Simulation summary

* Ir₃PtGe₄ (Pm), Cu_Ir defect (site 1 of 3), 1-in-12 replacement: r²SCAN cell parameter a 5.547 Å, b 3.609 Å, c-axis lattice parameter 6.275 Å, average distance from the dopant site to its 10 nearest neighbors 2.685 Å, relative change in volume per atom -0.401 %
* KH₂MnPO₅ (100) (Pmn2₁), 11.3 Å thick film: GGA-PBEsol (remark: not the ground state) EA 2.34 eV
* CaPt4Au8 (C2/m): rev-vdW-DF2 mean density of states in a window of roughly ±0.4 eV centred on EF 0.480 states/eV per atom
* Sc5Fe (C2/m), (100) surface, 20.4 Å film: GGA-PBEsol electron work function 3.14 eV
* GeSi₁₂C (R3m): HSE06 mean density of states in a window of roughly ±0.4 eV centred on EF 0.026 states/eV per atom
* NaRhS2 (P-3m1), (11-20) surface, 3.6 Å film: LDA (remark: doubtful: it includes the strain energy of another functional's geometry) specific surface energy 0.92 J/m2
* Sr₂Au₂Sn (C2/m): PET-MAD-S 1.6 (machine-learned potential) mean atomic volume 27.4 A^3/atom
* Ca₂MgPt₂, (100) film, thickness ≈ 9 Å, Ba substituted for the outermost Ca: HSE06 computed bandgap 0.00 eV
* K₂HgTe₂ (010) (C2/m), 3.5 Å thick film: LDA valence band maximum below the vacuum level 4.65 eV
* Cu₄Zn₃ (R-3), Al_Zn defect, 8.33% Al-doped: r²SCAN mean density of states in a window of roughly ±0.4 eV centred on EF 0.255 states/eV per atom
* Ti₃Cu₂Al₄ (C2/m): r²SCAN+rVV10 mean density of states in a window of roughly ±0.2 eV centred on EF 0.547 states/eV per atom
* Pt₂Sn₅, (10-11) film, film thickness ~8 Å: SG4 mean density of states in a window of roughly ±0.2 eV centred on EF 0.450 states/eV per atom
* Ni₃AuC (Pm-3m), B_C defect, 1-in-7 replacement: r²SCAN mean density of states in a window of roughly ±0.4 eV centred on EF 0.809 states/eV per atom, spin polarization near the Fermi level -11.39 %, total spin magnetic moment of the cell 5.094 μ_B, largest on-site spin moment 0.237 μ_B
* FeBi2SnO6 (P21/c), (010) surface, 6.0 Å film: HSE06 net spin moment 0.40 μB/atom
* Fe₃Pt₅ (P2/m): LDA mean density of states in a window of roughly ±0.4 eV centred on EF 0.923 states/eV per atom, largest on-site spin moment 3.045 μ_B
* Ru3CuAl8 (Immm): GGA-PBEsol bulk modulus B 160 GPa
* VCo3Si5 (I-4m2), neutral O interstitial, 36-atom cell: r²SCAN maximum change in position of a host atom 0.404 Å
* TlMo₂O₂Cl₇ (P-1), neutral v_O defect (site 1 of 2), 24 atoms per supercell: GGA-PBEsol average outward displacement of the defect's nearest neighbors 0.574 Å, maximum change in position of a host atom 0.574 Å
* ScGa₂AlN₄ (Ama2): HSE06 computed bandgap 4.28 eV
* Ag₄Zn₃ (I4/mmm): PET-MAD-S 1.6 (machine-learned potential) formation energy per atom -0.02 eV/atom
* HfTi₃Ge₂Si₆ (C2), Sb_Ge defect (10-fold site), 1-in-6 replacement: r²SCAN mean density of states in a window of roughly ±0.4 eV centred on EF 0.314 states/eV per atom
* SnSe₃ (100) (P2₁/m), 5.6 Å thick film: LDA (remark: doubtful: it includes the strain energy of another functional's geometry) specific surface energy 0.21 J/m2
* CaSr₃Pd (Fmm2): HSE06 computed bandgap 0.00 eV
* Hf₅TaFe₄ (P4/mmm): GGA-PBEsol lowest zone-center optical phonon frequency (negative if imaginary) 41.92 cm⁻¹
* Y₅Ge₃ (P6₃/mcm), Cr_Ge defect, 1-in-12 replacement: r²SCAN+rVV10 energy of substitution 3.74 eV
* Pb₂SnS₂Se (Pm): vdW-DF3-opt2 computed E_gap (HOMO-LUMO) 0.049 eV
* ZrPbO₄ (110) (I4₁/a), 7.4 Å thick film: HSE06 computed direct gap Eg,dir 2.431 eV
* BaCuCrTe₃ (P2₁/m): r²SCAN largest on-site spin moment 3.362 μ_B
* TaMo₆ (R-3m): r²SCAN-L (remark: doubtful: it includes the strain energy of another functional's geometry) formation energy per atom -0.07 eV/atom
* IrRh₂In₄, (10-11) film, about 8 Å thick, orientation given in the ordered crystal's axes, with lead in place of the outermost indium: LDA computed bandgap 0.00 eV
* CoC₆N₆H₃ (P-31m), neutral Liᵢ defect, 32 atoms per supercell: r²SCAN+rVV10 total spin magnetic moment of the cell 1 μ_B, largest on-site spin moment 0.824 μ_B
* La₂Ir₄GaAs₃ (P-4m2), neutral Ir_La defect, 30 atoms per supercell: HSE06 mean density of states in a window of roughly ±0.4 eV centred on EF 0.369 states/eV per atom